## tsumoite (BiTe), (0001) in-plane biaxial strain of +1.2%
PBE+D3(BJ) results
strain normal to the (0001) plane: -1.317 %

## Ge2SbGaTe5 [P3m1], -1.2% biaxial strain in the (0001) plane
rev-vdW-DF2 results
strain normal to the (0001) plane: 1.308 %

## wurtzite MgTe [P63mc], +1.2% biaxial strain in the (0001) plane
DFT-PBEsol results
strain normal to the (0001) plane: -1.130 %

## C14 TiZn2, (0001) in-plane biaxial strain of -1.5%
DFT-PBEsol results
strain normal to the (0001) plane: 0.944 %

## HfSiC2 [P63mc], -1.5% biaxial strain in the (0001) plane
DFT-PBEsol results
strain normal to the (0001) plane: 1.368 %

## hexagonal graphite (C), (0001) in-plane biaxial strain of -1%
rev-vdW-DF2 results
strain normal to the (0001) plane: -0.205 %

## 2H-SnS2 [P-3m1], +1% biaxial strain in the (0001) plane
PBE+D3(BJ) results
strain normal to the (0001) plane: -0.976 %

## Ga5AlAs6 [No. 146], (0001) in-plane biaxial strain of +3.6%
DFT-PBE results
strain normal to the (0001) plane: -1.263 %

## Ag2TaNbO6 [No. 146], (0001) in-plane biaxial strain of +1.2%
DFT-PBEsol results
strain normal to the (0001) plane: -1.310 %

## LiScS2 [No. 156], (0001) in-plane biaxial strain of +1%
PBE+D3(BJ) results
strain normal to the (0001) plane: -1.042 %

## Si2GeC [No. 186], (0001) in-plane biaxial strain of +1.5%
DFT-PBE results
strain normal to the (0001) plane: -0.587 %

## MnCo3 [R-3m], -1% biaxial strain in the (0001) plane
DFT-PBEsol results
strain normal to the (0001) plane: 0.643 %

## ZrWN2 [P-6], -1% biaxial strain in the (0001) plane
DFT-r2SCAN results
strain normal to the (0001) plane: 0.530 %

## MnSnO3 [No. 161], (0001) in-plane biaxial strain of -1%
DFT-PBEsol results
strain normal to the (0001) plane: 1.132 %

## TiTa8AlC6 [No. 187], (0001) in-plane biaxial strain of +1.2%
DFT-PBEsol results
strain normal to the (0001) plane: -0.797 %

## Hf2Zr2WC5 [No. 166], (0001) in-plane biaxial strain of -1%
DFT-PBEsol results
strain normal to the (0001) plane: 0.660 %